{"formula": "α-Al2O3", "sg": "R-3c", "case": "pair made of Zr incorporated on the Al sublattice and C incorporated on the Al sublattice, charge +1, spin 1/2, about C3 symmetry, nucleus: O with 2 Al at 1.77 to 1.80 Å and 1 Zr at 2.00 Å, 2.66 Å from the atom with the most spin, mean of 3 alike", "xc": "DD-PBE0 on HSE06 geometries", "remark": "this charge is never the stable one", "isotropic ¹⁷O hyperfine coupling a [MHz]": -6.75, "axial ¹⁷O hyperfine coupling b (A∥ = a + 2b) [MHz]": -3.15, "quadrupole coupling eQVzz/h of ¹⁷O [MHz]": -3.07, "net spin on the atom (in its Voronoi cell) [electrons]": 0.020}
{"formula": "monoclinic HfO2", "case": "pair made of Lu incorporated on the Hf sublattice and In incorporated on the Hf sublattice, charge -1, spin 1/2, about C1 symmetry, nucleus: O with 2 Hf at 2.01 to 2.03 Å and 1 Lu at 2.25 Å, 2.79 Å from the atom with the most spin", "xc": "r2SCAN on HSE06 geometries", "remark": "this charge is never the stable one; in a test radical the isotropic part was over 25% off the all-electron value", "isotropic ¹⁷O hyperfine coupling a [MHz]": -5.79, "axial ¹⁷O hyperfine coupling b (A∥ = a + 2b) [MHz]": -7.06}
{"formula": "monoclinic ZrO2", "sg": "P21/c", "case": "Pt on Zr's site, charge -3, spin 1/2, about C1 symmetry, nucleus: O with 3 Zr at 2.10 to 2.19 Å and 1 Pt at 2.33 Å, 2.33 Å from the atom with the most spin", "xc": "HSE06", "remark": "this charge is never the stable one", "isotropic ¹⁷O hyperfine coupling a [MHz]": -86.5, "axial ¹⁷O hyperfine coupling b (A∥ = a + 2b) [MHz]": -23.7, "quadrupole coupling eQVzz/h of ¹⁷O [MHz]": -1.64, "field-gradient asymmetry η": 0.82, "net spin on the atom (in its Voronoi cell) [electrons]": 0.148, "net s spin on the atom (in its PAW sphere) [electrons]": 0.010}
{"formula": "beta-Ga2O3", "sg": "C2/m", "case": "pair made of N incorporated on the O sublattice and Li incorporated on the Ga sublattice, charge 0, spin 1/2, on the O site with 3 Ga at a mean 1.91 Å and the Ga site with 6 O at a mean 2.00 Å, about C1 symmetry, nucleus: O with 3 Ga at 1.83 to 1.94 Å, 2.83 Å from the atom with the most spin", "xc": "DD-PBE0 on HSE06 geometries", "isotropic ¹⁷O hyperfine coupling a [MHz]": -6.73, "axial ¹⁷O hyperfine coupling b (A∥ = a + 2b) [MHz]": -3.22, "quadrupole coupling eQVzz/h of ¹⁷O [MHz]": 6.72, "net spin on the atom (in its Voronoi cell) [electrons]": 0.017}
{"formula": "HfO4Zr", "sg": "Pc", "case": "Ta incorporated on the Hf sublattice, polar orthorhombic phase, Hf and Zr in alternate (001) planes, charge 0, spin 1/2, about C1 symmetry, nucleus: O with 1 Ta at 2.12 Å, 2 Zr at 2.15 to 2.25 Å and 1 Hf at 2.25 Å, 2.12 Å from the atom with the most spin", "xc": "DD-PBE0 on HSE06 geometries", "isotropic ¹⁷O hyperfine coupling a [MHz]": 1.23, "axial ¹⁷O hyperfine coupling b (A∥ = a + 2b) [MHz]": -3.52, "quadrupole coupling eQVzz/h of ¹⁷O [MHz]": 0.90, "net spin on the atom (in its Voronoi cell) [electrons]": 0.040}
{"formula": "cubic Y2O3", "sg": "Ia-3", "case": "Ge on Y's site next to Si on Y's site, charge +1, spin 1/2, on the Y site with 6 O at a mean 2.28 Å and the Y site with 6 O at a mean 2.28 Å, about C1 symmetry, nucleus: O with 1 Ge at 1.85 Å and 3 Y at 2.36 to 2.48 Å, 1.85 Å from the atom with the most spin", "xc": "PBEsol on HSE06 geometries", "remark": "this charge is never the stable one", "isotropic ¹⁷O hyperfine coupling a [MHz]": -29.5, "axial ¹⁷O hyperfine coupling b (A∥ = a + 2b) [MHz]": -8.79, "quadrupole coupling eQVzz/h of ¹⁷O [MHz]": -4.61, "net spin on the atom (in its Voronoi cell) [electrons]": 0.059}
{"formula": "MgO", "case": "pair made of the Mg vacancy and Na incorporated on the Mg sublattice, charge +1, spin 2, about C2v symmetry, nucleus: O with 6 Mg at 2.07 to 2.14 Å, 2.81 Å from the atom with the most spin, mean of 2 alike", "xc": "HSE06", "isotropic ¹⁷O hyperfine coupling a [MHz]": -1.76, "axial ¹⁷O hyperfine coupling b (A∥ = a + 2b) [MHz]": -2.70, "quadrupole coupling eQVzz/h of ¹⁷O [MHz]": -1.16, "field-gradient asymmetry η": 0.42, "net spin on the atom (in its Voronoi cell) [electrons]": 0.061, "net s spin on the atom (in its PAW sphere) [electrons]": 0.001}
{"formula": "diamond cubic Si", "sg": "Fd-3m", "case": "Te on Si's site next to interstitial O, charge +1, spin 1/2, about Cs symmetry, nucleus: O with 2 Si at 1.60 to 1.63 Å, part of the defect, 4.02 Å from the atom with the most spin", "xc": "PBEsol on HSE06 geometries", "remark": "probably depends on the cell's size", "isotropic ¹⁷O hyperfine coupling a [MHz]": -0.04, "axial ¹⁷O hyperfine coupling b (A∥ = a + 2b) [MHz]": -0.61, "quadrupole coupling eQVzz/h of ¹⁷O [MHz]": -4.88, "net spin on the atom (in its Voronoi cell) [electrons]": 0.005}
{"formula": "tetragonal HfO4Si", "sg": "I41/amd", "case": "Co incorporated on the Hf sublattice, charge -1, spin 2, about C2v symmetry, nucleus: O with 1 Si at 1.59 Å and 1 Hf at 2.01 Å, 2.64 Å from the atom with the most spin, mean of 2 alike", "xc": "r2SCAN on HSE06 geometries", "remark": "in a test radical the isotropic part was over 25% off the all-electron value", "isotropic ¹⁷O hyperfine coupling a [MHz]": -1.28, "axial ¹⁷O hyperfine coupling b (A∥ = a + 2b) [MHz]": -1.43}
{"formula": "hexagonal La2O3", "sg": "P-3m1", "case": "Zn incorporated on the La sublattice, charge +2, spin 3/2, about C3v symmetry, nucleus: O with 4 La at 2.29 to 2.47 Å, 4.93 Å from the atom with the most spin, mean of 3 alike", "xc": "r2SCAN on HSE06 geometries", "remark": "a lower, rearranged state exists; the ground state is unsure; in a test radical the isotropic part was over 25% off the all-electron value", "isotropic ¹⁷O hyperfine coupling a [MHz]": -1.45, "axial ¹⁷O hyperfine coupling b (A∥ = a + 2b) [MHz]": -1.66}